DFT results

The initial uptake of tetrakis(dimethylamido)hafnium after the inhibitor trimethoxy(propyl)silane (100 Pa; a layer with a one-molecule gap in each cell wherever it stays) on W(110) (bare) versus the hydroxylated monoclinic ZrO<sub>2</sub>(-111) surface (4.5 bridging OH groups per nm²) (precursor pressure of 10 Pa) was studied in transition-state theory on optB88-vdW//r²SCAN+rVV10 (no better than guessing on published processes) (remark: r2SCAN+rVV10 missed its lab check on sticking probabilities; first steps on ideal surfaces, not a film's selectivity; this approach missed its lab check on selectivity; uptake on ZrO2 may be too low), where its base-10 logarithm of the uptake rate on W(110) relative to ZrO<sub>2</sub> at 150 °C equals 0.0.